DFT results

## Sn4CuAu3 in P2/m, -2.4% biaxial strain in the (010) plane
DFT (r2SCAN) results
remark: doubtful
ΔE vs. the undeformed cell: 10.34 meV/atom

## ordered Mo0.5W0.5O3 in P4mm
HSE06@PBE results
calculated smallest direct gap: 1.785 eV

## NaLaSn2O6 in Fm-3m
DFT (LDA) results
remark: doubtful
directionally averaged hole effective mass (harmonic mean): 1.144 m₀

## NiLiO6Cl in P312, +2% biaxial strain in the (11-20) plane
DFT (PBE) results
calculated smallest direct gap: 1.212 eV

## MoCrO6, atomically thin sheet
DFT (r2SCAN) results
remark: doubtful
valence band maximum below the vacuum level: 9.10 eV

## ordered Ge0.5Si0.5O2 in Cmmm, +1.6% biaxial strain in the (001) plane
rigid-ion Morse (force field) results
ΔE vs. the undeformed cell: 6.211 meV/atom
avg. in-plane stress (+ = tension): 6.728 GPa

## Cu4Ni in C2/m
PET-MAD-S 1.6 (machine-learned potential) results
atomic volume: 11.2 Å^3/atom

## GaInNSb in Cm
DFT (PBE) results
lattice parameter a: 5.591 Å
cell length b: 5.852 Å
length of lattice vector c: 5.758 Å
calculated density: 6.404 g/cm^3
⟨d_NN⟩: 2.056 Å
conventional-cell β: 118.2 degrees

## Ba3Al2ZrO8 in Cm
SevenNet-0 (machine-learned potential) results
wavenumber of the lowest-lying optical phonon at the Brillouin zone centre (negative if imaginary): -48.65 1/cm

## half-Heusler BiNiY
DFT (PBE) results
calculated energy band gap: 0.20 eV

## ScSbSeTe2, sheet
HSEsol results
calculated energy band gap: 1.25 eV

## ordered PdGe0.25Si0.75 in R3, on the lattice of Co4GeSi3
DFT (PBE) results
density of electronic states g(E) within roughly 0.2 eV on either side of the Fermi level: 0.256 states/eV per atom

## Y3Sc4N7 in C2/m, C2/m order with 43% unlike pairs
DFT (r2SCAN) results
heat of formation: -2.08 eV per atom

## Nb2TaN3 in Cm
DFT (r2SCAN) results
shortest Nb–X distance (X in the first shell): 2.227 Å
distance from Nb to its farthest first-shell neighbor: 2.244 Å

## SnCd4S4Se in I-4m2
DFT (PBE) results
directionally averaged hole effective mass (harmonic mean): 1.827 m₀

## HfMoW2Si5 in Cm
WC results
density of electronic states g(E) within roughly 0.2 eV on either side of the Fermi level: 0.071 states/eV per atom